DFT results

* KNaPdTe$_{2}$ (#36): r2SCAN meta-GGA electronic permittivity by r2SCAN 7.64
* Be$_{3}$WN$_{4}$ (#215): r2SCAN meta-GGA electronic permittivity by r2SCAN 5.82